Relaxed structures from a DFT study of SiHMe3 adsorbed on GaN(0001), with NH2 on three in four of the top Ga atoms and NH3 on the rest

They can include metastable forms and reference structures, such as a clean host or a free molecule. Learned potentials proposed many of the starting structures, and made any amorphous part.

A slab (C3Ga48H46N60Si), relaxed in r2SCAN+rVV10 with the first 57 atoms held:
158
Lattice="11.0056 0 0 -5.5028 9.5311 0 0 0 33" pbc="T T F"
H 1.828 0.011 5
H -0.904 1.588 5
H 1.828 3.165 5
H 7.331 3.188 5
H 4.598 4.766 5
H 7.33 6.342 5
H 1.827 6.365 5
H -0.904 7.942 5
H 1.828 9.52 5
N 7.339 0.003 6.02
N 4.586 1.588 5.954
N 10.085 1.588 6.02
N 1.836 3.18 6.02
N 7.339 3.174 6.02
N -0.917 4.766 5.954
N 4.582 4.766 6.02
N -3.667 6.357 6.02
N 1.836 6.351 6.02
N -0.921 7.942 6.02
N 4.586 7.943 5.954
N -3.667 9.528 6.02
Ga 3.708 0.068 6.603
Ga 0.917 1.588 6.64
Ga 6.341 1.589 6.604
Ga 3.708 3.109 6.603
Ga -1.795 3.245 6.604
Ga 0.839 4.766 6.603
Ga 6.42 4.766 6.64
Ga -1.795 6.286 6.603
Ga 3.708 6.422 6.603
Ga 0.917 7.943 6.64
Ga 6.342 7.943 6.603
Ga 3.708 9.463 6.604
N 3.668 0 8.56
N 9.171 0 8.56
N 0.917 1.589 8.56
N 6.42 1.589 8.56
N -1.834 3.177 8.56
N 3.668 3.177 8.56
N 0.917 4.766 8.56
N 6.42 4.766 8.56
N -1.834 6.354 8.56
N 3.668 6.354 8.56
N -4.586 7.943 8.56
N 0.917 7.943 8.56
Ga 1.834 0 9.198
Ga 7.337 0 9.198
Ga -0.917 1.589 9.198
Ga 4.586 1.589 9.198
Ga 1.834 3.177 9.198
Ga 7.337 3.177 9.198
Ga -0.917 4.766 9.198
Ga 4.586 4.766 9.198
Ga -3.668 6.354 9.198
Ga 1.834 6.354 9.198
Ga -0.917 7.943 9.198
Ga 4.586 7.943 9.198
N 1.836 0.004 11.144
N -0.912 1.586 11.137
N 4.586 1.587 11.146
N 1.83 3.172 11.136
N 7.337 3.184 11.137
N -0.919 4.766 11.146
N 4.592 4.765 11.136
N 1.832 6.36 11.136
N 7.334 6.354 11.144
N -0.915 7.94 11.144
N 4.587 7.944 11.146
N 1.829 9.529 11.137
Ga 9.165 0.005 11.781
Ga 0.917 1.588 11.804
Ga 6.427 1.593 11.781
Ga 3.664 3.182 11.777
Ga 9.172 3.169 11.781
Ga 0.923 4.767 11.778
Ga 6.421 4.766 11.803
Ga 3.666 6.349 11.777
Ga -1.84 6.356 11.791
Ga -4.581 7.947 11.791
Ga 0.917 7.944 11.803
Ga -1.833 9.526 11.791
N 9.157 0.006 13.723
N 0.918 1.586 13.744
N 6.431 1.601 13.722
N 3.662 3.186 13.714
N 9.176 3.162 13.723
N 0.927 4.768 13.716
N 6.421 4.768 13.742
N -1.845 6.349 13.744
N 3.665 6.345 13.716
N 0.916 7.945 13.742
N -4.584 7.954 13.745
N -1.825 9.524 13.745
Ga 4.59 1.602 14.284
Ga -0.908 4.754 14.286
Ga 4.571 7.942 14.285
Ga 1.845 0.013 14.407
Ga 7.323 0.005 14.395
Ga 10.094 1.576 14.399
Ga 1.831 3.18 14.394
Ga 7.346 3.19 14.396
Ga 4.585 4.763 14.393
Ga 1.838 6.356 14.394
Ga 7.32 6.356 14.405
Ga -0.909 7.926 14.403
N 7.19 0.074 16.312
N 1.978 0.166 16.307
N 10.1 1.417 16.314
N 4.649 1.702 16.271
N 1.734 3.198 16.307
N 7.482 3.273 16.31
N -0.851 4.664 16.278
N 4.624 4.668 16.307
N 1.901 6.437 16.308
N 7.119 6.407 16.308
N -0.845 7.724 16.302
N 4.467 7.939 16.277
H 4.698 2.708 16.531
H -0.003 4.122 16.538
H 3.575 7.478 16.54
H 5.49 1.19 16.585
H 1.845 2.219 16.585
H -1.716 4.193 16.591
H 5.416 5.252 16.586
H -0.779 5.615 16.648
H 0.994 6.822 16.585
H 5.256 7.401 16.646
H 4.494 8.924 16.59
H 8.064 0.429 16.694
H 3.8 1.291 16.663
H -0.066 1.86 16.68
H 9.351 1.985 16.703
H 7.38 2.334 16.686
H 2.558 3.645 16.7
H 6.674 3.762 16.686
H 3.825 5.156 16.704
H 1.885 5.502 16.705
H -3.648 7.31 16.699
H -1.745 7.486 16.701
H 1.651 8.652 16.663
H -2.843 9.079 16.728
H 1.115 0.089 16.832
H 7.622 5.695 16.827
H -0.487 8.518 16.821
H 6.631 1.588 18.731
H -1.46 9.461 18.702
H 1.233 8.076 18.909
H 5.311 2.523 19.442
C 5.97 1.665 19.597
Si 5.009 0.079 19.834
C 0.654 8.135 19.834
H 0.102 7.199 19.938
H 6.593 1.874 20.47
H 1.363 8.198 20.664
C 4.018 0.143 21.419
H 3.327 0.989 21.419
H -2.073 8.765 21.559
H 4.676 0.251 22.285

A slab (C3Ga48H46N60Si), relaxed in r2SCAN+rVV10 with the first 57 atoms held:
158
Lattice="11.0056 0 0 -5.5028 9.5311 0 0 0 33" pbc="T T F"
H 1.828 0.011 5
H -0.904 1.588 5
H 1.828 3.165 5
H 7.331 3.188 5
H 4.598 4.766 5
H 7.33 6.342 5
H 1.827 6.365 5
H -0.904 7.942 5
H 1.828 9.52 5
N 7.339 0.003 6.02
N 4.586 1.588 5.954
N 10.085 1.588 6.02
N 1.836 3.18 6.02
N 7.339 3.174 6.02
N -0.917 4.766 5.954
N 4.582 4.766 6.02
N -3.667 6.357 6.02
N 1.836 6.351 6.02
N -0.921 7.942 6.02
N 4.586 7.943 5.954
N -3.667 9.528 6.02
Ga 3.708 0.068 6.603
Ga 0.917 1.588 6.64
Ga 6.341 1.589 6.604
Ga 3.708 3.109 6.603
Ga -1.795 3.245 6.604
Ga 0.839 4.766 6.603
Ga 6.42 4.766 6.64
Ga -1.795 6.286 6.603
Ga 3.708 6.422 6.603
Ga 0.917 7.943 6.64
Ga 6.342 7.943 6.603
Ga 3.708 9.463 6.604
N 3.668 0 8.56
N 9.171 0 8.56
N 0.917 1.589 8.56
N 6.42 1.589 8.56
N -1.834 3.177 8.56
N 3.668 3.177 8.56
N 0.917 4.766 8.56
N 6.42 4.766 8.56
N -1.834 6.354 8.56
N 3.668 6.354 8.56
N -4.586 7.943 8.56
N 0.917 7.943 8.56
Ga 1.834 0 9.198
Ga 7.337 0 9.198
Ga -0.917 1.589 9.198
Ga 4.586 1.589 9.198
Ga 1.834 3.177 9.198
Ga 7.337 3.177 9.198
Ga -0.917 4.766 9.198
Ga 4.586 4.766 9.198
Ga -3.668 6.354 9.198
Ga 1.834 6.354 9.198
Ga -0.917 7.943 9.198
Ga 4.586 7.943 9.198
N 1.835 0.004 11.144
N -0.912 1.586 11.138
N 4.586 1.587 11.146
N 1.83 3.172 11.136
N 7.337 3.183 11.138
N -0.919 4.766 11.146
N 4.592 4.765 11.137
N 1.832 6.36 11.136
N 7.333 6.354 11.144
N -0.915 7.94 11.144
N 4.587 7.945 11.147
N 1.83 9.529 11.137
Ga 9.165 0.005 11.782
Ga 0.917 1.588 11.805
Ga 6.427 1.593 11.782
Ga 3.664 3.183 11.777
Ga 9.171 3.169 11.782
Ga 0.923 4.767 11.777
Ga 6.421 4.766 11.805
Ga 3.667 6.349 11.777
Ga -1.84 6.356 11.789
Ga -4.581 7.947 11.792
Ga 0.918 7.944 11.801
Ga -1.834 9.527 11.79
N 9.156 0.005 13.724
N 0.917 1.587 13.744
N 6.431 1.6 13.724
N 3.661 3.186 13.715
N 9.174 3.162 13.724
N 0.926 4.768 13.715
N 6.422 4.767 13.744
N -1.846 6.349 13.742
N 3.666 6.346 13.715
N 0.918 7.944 13.739
N -4.583 7.955 13.746
N -1.826 9.525 13.742
Ga 4.59 1.603 14.284
Ga -0.91 4.755 14.285
Ga 4.572 7.942 14.286
Ga 1.846 0.015 14.408
Ga 7.322 0.003 14.398
Ga 10.094 1.576 14.4
Ga 1.831 3.18 14.394
Ga 7.345 3.188 14.4
Ga 4.585 4.763 14.394
Ga 1.838 6.356 14.391
Ga 7.32 6.357 14.408
Ga -0.909 7.926 14.394
N 7.181 0.065 16.315
N 1.98 0.173 16.309
N 10.101 1.421 16.315
N 4.636 1.698 16.275
N 1.73 3.203 16.308
N 7.473 3.272 16.315
N -0.862 4.666 16.277
N 4.616 4.67 16.307
N 1.895 6.436 16.306
N 7.121 6.398 16.309
N -0.84 7.735 16.293
N 4.469 7.941 16.279
H 4.679 2.703 16.537
H -0.013 4.129 16.544
H 3.579 7.478 16.543
H 5.476 1.188 16.591
H 3.779 1.281 16.646
H 1.841 2.226 16.59
H -1.726 4.191 16.588
H 5.408 5.254 16.589
H -0.799 5.616 16.65
H 0.986 6.828 16.569
H 5.259 7.406 16.649
H 4.494 8.926 16.591
H 8.04 0.446 16.704
H -0.073 1.878 16.68
H 9.343 1.979 16.701
H 7.365 2.339 16.705
H 2.553 3.652 16.7
H 6.665 3.77 16.679
H 3.816 5.16 16.698
H 1.867 5.499 16.7
H -3.644 7.289 16.725
H -1.736 7.506 16.703
H 1.668 8.643 16.67
H -2.876 9.052 16.734
H 1.106 0.115 16.82
H 7.613 5.676 16.824
H -0.473 8.54 16.789
H 0.128 9.526 18.732
H 0.101 6.509 18.818
H -2.585 7.993 18.756
H 4.373 0.947 19.532
C 4.991 0.05 19.616
H -1.101 5.598 19.742
C -0.496 6.508 19.733
Si -1.555 8.044 19.841
H 5.649 0.185 20.479
H 0.195 6.455 20.578
C -2.463 8.114 21.473
H -3.098 8.999 21.535
H -3.099 7.237 21.612
H -1.759 8.15 22.308

A slab (C3Ga48H46N60Si), relaxed in r2SCAN+rVV10 with the first 57 atoms held:
158
Lattice="11.0056 0 0 -5.5028 9.5311 0 0 0 33" pbc="T T F"
H 1.828 0.011 5
H -0.904 1.588 5
H 1.828 3.165 5
H 7.331 3.188 5
H 4.598 4.766 5
H 7.33 6.342 5
H 1.827 6.365 5
H -0.904 7.942 5
H 1.828 9.52 5
N 7.339 0.003 6.02
N 4.586 1.588 5.954
N 10.085 1.588 6.02
N 1.836 3.18 6.02
N 7.339 3.174 6.02
N -0.917 4.766 5.954
N 4.582 4.766 6.02
N -3.667 6.357 6.02
N 1.836 6.351 6.02
N -0.921 7.942 6.02
N 4.586 7.943 5.954
N -3.667 9.528 6.02
Ga 3.708 0.068 6.603
Ga 0.917 1.588 6.64
Ga 6.341 1.589 6.604
Ga 3.708 3.109 6.603
Ga -1.795 3.245 6.604
Ga 0.839 4.766 6.603
Ga 6.42 4.766 6.64
Ga -1.795 6.286 6.603
Ga 3.708 6.422 6.603
Ga 0.917 7.943 6.64
Ga 6.342 7.943 6.603
Ga 3.708 9.463 6.604
N 3.668 0 8.56
N 9.171 0 8.56
N 0.917 1.589 8.56
N 6.42 1.589 8.56
N -1.834 3.177 8.56
N 3.668 3.177 8.56
N 0.917 4.766 8.56
N 6.42 4.766 8.56
N -1.834 6.354 8.56
N 3.668 6.354 8.56
N -4.586 7.943 8.56
N 0.917 7.943 8.56
Ga 1.834 0 9.198
Ga 7.337 0 9.198
Ga -0.917 1.589 9.198
Ga 4.586 1.589 9.198
Ga 1.834 3.177 9.198
Ga 7.337 3.177 9.198
Ga -0.917 4.766 9.198
Ga 4.586 4.766 9.198
Ga -3.668 6.354 9.198
Ga 1.834 6.354 9.198
Ga -0.917 7.943 9.198
Ga 4.586 7.943 9.198
N 1.835 0.003 11.144
N -0.912 1.585 11.137
N 4.586 1.587 11.147
N 1.83 3.171 11.136
N 7.336 3.183 11.137
N -0.92 4.766 11.146
N 4.592 4.764 11.136
N 1.831 6.361 11.136
N 7.333 6.354 11.144
N -0.916 7.941 11.144
N 4.587 7.944 11.146
N 1.829 9.528 11.138
Ga 9.164 0.004 11.782
Ga 0.916 1.587 11.804
Ga 6.427 1.592 11.783
Ga 3.664 3.182 11.777
Ga 9.17 3.168 11.781
Ga 0.923 4.766 11.775
Ga 6.421 4.765 11.804
Ga 3.667 6.348 11.776
Ga -1.841 6.357 11.79
Ga -4.582 7.947 11.791
Ga 0.915 7.944 11.804
Ga -1.834 9.526 11.792
N 9.155 0.005 13.723
N 0.916 1.587 13.744
N 6.431 1.599 13.724
N 3.661 3.185 13.716
N 9.173 3.16 13.721
N 0.927 4.767 13.712
N 6.421 4.766 13.743
N 3.665 6.345 13.714
N -1.847 6.352 13.743
N 0.913 7.944 13.743
N -4.585 7.955 13.744
N -1.826 9.524 13.746
Ga 4.591 1.602 14.286
Ga -0.911 4.754 14.276
Ga 4.57 7.941 14.285
Ga 1.843 0.015 14.406
Ga 7.322 0.002 14.4
Ga 10.091 1.576 14.399
Ga 1.83 3.18 14.392
Ga 7.345 3.188 14.401
Ga 4.585 4.762 14.394
Ga 1.837 6.355 14.389
Ga 7.318 6.356 14.405
Ga -0.913 7.927 14.408
N 7.183 0.071 16.315
N 1.99 0.164 16.309
N 10.1 1.415 16.313
N 4.642 1.697 16.278
N 1.733 3.2 16.309
N 7.484 3.268 16.315
N -0.849 4.659 16.261
N 4.614 4.667 16.307
N 1.897 6.426 16.303
N 7.114 6.403 16.303
N -0.844 7.733 16.309
N 4.466 7.937 16.277
H 4.688 2.702 16.539
H 0.001 4.117 16.515
H 3.574 7.474 16.541
H 5.482 1.182 16.591
H 3.783 1.284 16.649
H 1.838 2.221 16.588
H -1.71 4.187 16.585
H 5.408 5.246 16.591
H -0.78 5.605 16.641
H 0.992 6.823 16.57
H 5.254 7.399 16.646
H 4.49 8.922 16.59
H 8.047 0.442 16.702
H -0.067 1.852 16.683
H 9.352 1.983 16.704
H 7.365 2.335 16.701
H 2.564 3.641 16.695
H 6.687 3.778 16.688
H 3.816 5.162 16.697
H 1.864 5.486 16.689
H -3.649 7.302 16.701
H -1.719 7.454 16.735
H 1.651 8.654 16.681
H -2.845 9.039 16.696
H 1.125 0.077 16.831
H 7.615 5.694 16.827
H -0.473 8.518 16.833
H -2.169 5.838 18.708
H -0.113 3.46 18.771
H 0.81 6.362 18.917
H -1.72 2.987 19.335
C -0.84 3.589 19.577
Si -1.292 5.388 19.832
C 0.24 6.46 19.844
H -0.015 7.516 19.964
H -0.396 3.178 20.488
H 0.9 6.182 20.67
H 7.844 4.984 21.416
C -2.257 5.596 21.42
H -2.56 6.635 21.567
H -1.657 5.299 22.283

A slab (C3Ga48H46N60Si), relaxed in r2SCAN+rVV10 with the first 57 atoms held:
158
Lattice="11.0056 0 0 -5.5028 9.5311 0 0 0 33" pbc="T T F"
H 1.828 0.011 5
H -0.904 1.588 5
H 1.828 3.165 5
H 7.331 3.188 5
H 4.598 4.766 5
H 7.33 6.342 5
H 1.827 6.365 5
H -0.904 7.942 5
H 1.828 9.52 5
N 7.339 0.003 6.02
N 4.586 1.588 5.954
N 10.085 1.588 6.02
N 1.836 3.18 6.02
N 7.339 3.174 6.02
N -0.917 4.766 5.954
N 4.582 4.766 6.02
N -3.667 6.357 6.02
N 1.836 6.351 6.02
N -0.921 7.942 6.02
N 4.586 7.943 5.954
N -3.667 9.528 6.02
Ga 3.708 0.068 6.603
Ga 0.917 1.588 6.64
Ga 6.341 1.589 6.604
Ga 3.708 3.109 6.603
Ga -1.795 3.245 6.604
Ga 0.839 4.766 6.603
Ga 6.42 4.766 6.64
Ga -1.795 6.286 6.603
Ga 3.708 6.422 6.603
Ga 0.917 7.943 6.64
Ga 6.342 7.943 6.603
Ga 3.708 9.463 6.604
N 3.668 0 8.56
N 9.171 0 8.56
N 0.917 1.589 8.56
N 6.42 1.589 8.56
N -1.834 3.177 8.56
N 3.668 3.177 8.56
N 0.917 4.766 8.56
N 6.42 4.766 8.56
N -1.834 6.354 8.56
N 3.668 6.354 8.56
N -4.586 7.943 8.56
N 0.917 7.943 8.56
Ga 1.834 0 9.198
Ga 7.337 0 9.198
Ga -0.917 1.589 9.198
Ga 4.586 1.589 9.198
Ga 1.834 3.177 9.198
Ga 7.337 3.177 9.198
Ga -0.917 4.766 9.198
Ga 4.586 4.766 9.198
Ga -3.668 6.354 9.198
Ga 1.834 6.354 9.198
Ga -0.917 7.943 9.198
Ga 4.586 7.943 9.198
N 1.835 0.003 11.144
N -0.912 1.586 11.138
N 4.586 1.587 11.146
N 1.83 3.172 11.136
N 7.337 3.183 11.138
N -0.919 4.766 11.146
N 4.592 4.765 11.137
N 1.832 6.36 11.136
N 7.333 6.354 11.144
N -0.915 7.94 11.144
N 4.587 7.944 11.146
N 1.829 9.529 11.137
Ga 9.164 0.005 11.782
Ga 0.917 1.587 11.805
Ga 6.427 1.593 11.783
Ga 3.664 3.182 11.778
Ga 9.171 3.168 11.781
Ga 0.923 4.766 11.776
Ga 6.421 4.766 11.804
Ga 3.667 6.349 11.776
Ga -1.841 6.355 11.789
Ga -4.582 7.947 11.792
Ga 0.918 7.944 11.801
Ga -1.834 9.527 11.791
N 9.156 0.006 13.724
N 0.917 1.586 13.744
N 6.431 1.6 13.725
N 3.662 3.185 13.716
N 9.174 3.161 13.723
N 0.927 4.767 13.714
N 6.422 4.767 13.744
N -1.847 6.349 13.742
N 3.666 6.345 13.714
N 0.918 7.944 13.739
N -4.585 7.954 13.745
N -1.826 9.525 13.746
Ga 4.591 1.602 14.289
Ga -0.909 4.753 14.282
Ga 4.571 7.942 14.285
Ga 1.845 0.013 14.408
Ga 7.323 0.003 14.4
Ga 10.094 1.576 14.399
Ga 1.831 3.179 14.394
Ga 7.346 3.189 14.4
Ga 4.585 4.763 14.393
Ga 1.838 6.355 14.39
Ga 7.319 6.356 14.406
Ga -0.908 7.926 14.395
N 7.18 0.075 16.314
N 1.968 0.17 16.308
N 10.099 1.422 16.314
N 4.646 1.701 16.28
N 1.732 3.202 16.307
N 7.479 3.281 16.314
N -0.855 4.669 16.274
N 4.619 4.673 16.307
N 1.894 6.433 16.304
N 7.117 6.412 16.308
N -0.847 7.727 16.296
N 4.461 7.942 16.278
H 4.694 2.707 16.538
H -0.008 4.129 16.539
H 3.569 7.481 16.54
H 5.486 1.188 16.596
H 1.838 2.223 16.588
H -1.722 4.202 16.589
H 5.409 5.259 16.587
H -0.784 5.625 16.634
H 0.985 6.824 16.568
H 5.25 7.406 16.649
H 4.486 8.927 16.589
H 8.043 0.446 16.705
H 3.793 1.292 16.667
H -0.073 1.875 16.68
H 9.344 1.983 16.7
H 7.369 2.349 16.706
H 2.557 3.646 16.7
H 6.673 3.781 16.679
H 3.817 5.159 16.699
H 1.868 5.496 16.697
H -3.654 7.316 16.701
H -1.758 7.51 16.681
H 1.646 8.659 16.681
H -2.862 9.086 16.748
H 1.098 0.106 16.825
H 7.615 5.702 16.834
H -0.489 8.531 16.801
H -1.547 9.364 18.73
H -1.769 6.29 18.775
H 0.961 7.585 18.824
H -3.163 7.007 19.591
C -2.086 6.841 19.664
C 0.7 8.139 19.729
H 1.261 9.077 19.717
Si -1.139 8.447 19.839
H -1.91 6.194 20.527
H 1.044 7.554 20.586
C -1.577 9.282 21.454
H -2.648 9.483 21.52
H 4.45 0.702 21.562
H -1.303 8.652 22.304
